DFT results

At the HSE level, the (010) surface of Tl4InI5 (Immm) (6.9 Å film) shows a calculated band gap E_g of 3.18 eV.
At the GW (G0W0 from PBE) level, BeTe (F-43m) shows a calculated band gap E_g of 2.77 eV. Measurements on it find a band gap of 2.8 eV (zinc blende, 300 K, indirect, optical reflection).
According to WC, the (10-10) surface of Pd6Cu2Ge (P-62m) (6.3 Å film) has a calculated band gap E_g of 0.00 eV.
At the SOGGA level, Rh4Cu5 (No. 139) shows a calculated band gap E_g of 0.00 eV.
At the MGGAC level, LaPdCd(10-10) (No. 189) (19.8 Å thick film) shows a calculated band gap E_g of 0.00 eV.
At the DD-RSH-CAM level, ordered Hg2NI0.25Cl0.75 (No. 164) shows a calculated band gap E_g of 2.65 eV.
According to GW (G0W0 from r2SCAN), an ultrathin sheet of magnesium telluride (No. 166) (2-layer stack) has a calculated band gap E_g of 4.24 eV. As measured, bulk MgTe (phase not stated) has a band gap of 3.5 eV (approximate).
According to HSE, palladium(IV) fluoride (No. 43) has a calculated band gap E_g of 2.90 eV.
According to HSE, a (110)-oriented film of AuCu2Zn (~9 Å thick ({101} of the parent tetragonal lattice)) has a calculated band gap E_g of 0.00 eV.
At the r²SCAN level, the (11-20) surface of YTlSSe (P63mc) (6.0 Å film) shows a calculated band gap E_g of 1.91 eV.
According to HSE, vanadium digermanide (No. 139) has a calculated band gap E_g of 0.00 eV.
According to HSE, Zr2VCo3 (R-3m) has a calculated band gap E_g of 0.00 eV.